DFT results

With HSE06 on r²SCAN geometries, we obtain for a Ga atom (bonded to 4 O at 1.82 to 1.88 Å) (the 2nd highest in coupling of 3 such) in amorphous InGaZnO_x (In/Ga/Zn molar ratio 1/4/1) (defect-free, quenched sample 3) (remark: such values missed their lab check; a learned potential made the glass) a quadrupole coupling C_Q of ⁷¹Ga of 20.6 MHz.

Calculations on atomic Cl adsorbed on Al/Co-terminated CoAl(110) precovered with 6.6 Cl per nm² (0.91 nm² cell) with r²SCAN+rVV10//rev-vdW-DF2 (remark: the same calculation in rev-vdW-DF2 missed its lab check on clean surfaces; the slab's lower magnetic state isn't used) yield an adsorption energy (negative if bound) of -2.90 eV and a change in adsorption energy from the clean surface (positive if weaker) of 1.09 eV.

With r²SCAN+rVV10, we obtain for a C atom (in C2H6In; bonded to 3 H and In; one of 2 alike) of the adsorbed product of the step InMe3 → InMe2* + Me* on clean (110) surface of tungsten (coverage 0.88 per nm²) (remark: the product may have lower forms) a bond length C-H of 1.09 Å, a bond length C-In of 2.19 Å and a height above the adsorbate-free surface's top heavy atom of 3.7 Å.

With PW6B95-D3(BJ)//ωB97X-D3(BJ), we obtain for the complex of Ru(CH3)3Cl with Al(CH3)2Cl formed when Ru(CH3)2Cl2 and Al(CH3)3 exchange ligands in the gas phase (triplet) (remark: not checked against measurements) an enthalpy at 298 K relative to the separated reactants of -154.5 kJ/mol.

With LDA, we obtain for Ti-doped monoclinic Hf0.5Zr0.5O2 (P21/c) with 12.5% of cation sites substituted (clamped to the polar phase's (111) plane at -2% biaxial strain, in its own lowest orientation, one quasi-random Hf14Zr14Ti4O64 cell) (remark: not checked against measurements; the monoclinic phase is strongly distorted) an energy relative to the polar Pca21 film of 7.0 meV per formula unit.

With DD-PBE0 on HSE06 geometries, we obtain for the point defect Ir_{Ga} in gallium nitride (GaN) (charge 0, spin 1, about Cs symmetry, nucleus: Ga with 4 N at 1.94 to 1.97 Å, 3.26 Å from the atom with the most spin) (remark: the isotropic part lacks core polarization) an isotropic ⁶⁹Ga hyperfine coupling a of 18.2 MHz and an axial ⁶⁹Ga hyperfine coupling b (A∥ = a + 2b) of 1.11 MHz.

With optB88-vdW//rev-vdW-DF2, we obtain for AlF on Rh(100) (1.16 nm² cell) (remark: not checked against measurements; lies above a mixture of thinner and denser layers in rev-vdW-DF2) a mean adsorption energy per adsorbate (negative if bound) (5.2 per nm²) of -3.75 eV.

Calculations on an O atom (bonded to 2 Ga and 1 Zn at 1.83 to 2.02 Å) in amorphous Ga-Zn oxide (Ga:Zn = 5:1) (defect-free, quenched sample 7) with HSE06 on r²SCAN geometries (remark: such values missed their lab check; a learned potential made the glass) yield a quadrupole coupling C_Q of ¹⁷O of 5.52 MHz.

Calculations on the band of the O-H stretch of OH bonded to Hf (one mode per cell) at the reacting site before the step O-H* + Si2Cl6 → O-Si(SiCl3)Cl2* + HCl (SiCl3 = trichlorosilyl) on hydroxylated monoclinic HfO2(-111) slab carrying 2.3 bridging and 2.3 terminal OH groups per square nanometer (1.3 nm² cell) with PBEsol (remark: not checked against measurements) yield an infrared intensity (per cell, field normal to the surface) of 10 km/mol.

Calculations on boron nitride (BN) (space group #194) (layered hexagonal structure, in tension along [2-1-10], other stresses relaxed) with r²SCAN+rVV10 yield a transverse strain (along [0001], at 15% tensile strain) of -1.5 %, a transverse strain (along [0001], at 17.5% tensile strain) of -2.7 %, a transverse strain (along [0001], at 18.8% tensile strain) of -2.3 %, a transverse strain (along [0001], at 20% tensile strain) of -2.9 % and a transverse strain (along [0001], at 22.5% tensile strain) of -4.0 %.

Calculations on an O atom (neighbours Ga at 1.85 Å (which has 4 O), In at 2.01 Å (5 O), In at 2.09 Å (5 O)) in amorphous In-Ga-Zn oxide (In:Ga:Zn = 1:2:1) (defect-free, quenched sample 5, 1 eV broadening, energy scale calibrated to ZnO's measured peak) with r²SCAN with half a core hole (remark: not checked against measurements; a learned potential made the glass) yield a peak cross-section of the O K-edge absorption (1st of 3 peaks) of 0.87 Mb, a peak cross-section of the O K-edge absorption (2nd of 3 peaks) of 1.04 Mb and a peak cross-section of the O K-edge absorption (3rd of 3 peaks) of 0.81 Mb.

With r²SCAN+rVV10, we obtain for the NbOI2-type TaOBr2 monolayer (in a form with no polar shift, on its own relaxed lattice) (remark: not checked against measurements; it has no polar well) an energy relative to the polar form of 0.0 meV per 8-atom cell.